- ilmenite-type SnCaO3 (10-17) surface: r²SCAN surface energy 1.1 J/m^2
- Hf6ON2 (space group P-31m), (0001) surface: r²SCAN+rVV10 surface energy 2.4 J/m^2
- Ca3PtN (space group Pnma), (101) surface: r²SCAN surface energy 0.8 J/m^2
- Ga7Fe8BTe8O48 (10-11) surface (space group P3): r²SCAN surface energy 1.0 J/m^2
- Cu2CdSnTe4 (space group I-42m), (102) surface: r²SCAN+rVV10 surface energy 0.5 J/m^2
- intermetallic GdPdAl (112) surface (space group Pnma): r²SCAN surface energy 1.3 J/m^2
- molybdenum manganese boride MoMn3B4 (space group Pm), (21-1) face: r²SCAN surface energy 2.5 J/m^2
- barium cobalt oxide Ba4CoO6 (space group R-3c), (12-32) face, no spin: r²SCAN+rVV10 surface energy 0.8 J/m^2
- C4S2F12 (110) surface (space group P2_1/c): r²SCAN+rVV10 surface energy 0.1 J/m^2
- ferrite (Fe), (100) face: r²SCAN surface energy 2.4 J/m^2 [observed: Fe (Im-3m): mean surface energy 2 J/m² (rounded value)]
- MgO (space group F-43m), (331) surface: r²SCAN (remark: may be polar) surface energy 2.0 J/m^2 [observed: MgO (Fm-3m): surface energy 1.2 J/m² (298 K)]
- intermetallic YMg11Ni (11-1) surface (space group C2/m), no spin: r²SCAN surface energy 0.8 J/m^2
- uranium molybdenum carbide UMoC2 (space group Pnma), (112) face: PBEsol surface energy 2.6 J/m^2
- lutetium manganese aluminum oxide Lu17MnAl6O36 (space group P1), (100) face: r²SCAN surface energy 1.6 J/m^2
- Pb2B2O5 (101) surface (space group P1): r²SCAN surface energy 0.6 J/m^2
- ThRh2Si2 (space group I4/mmm), (001) surface: r²SCAN surface energy 1.8 J/m^2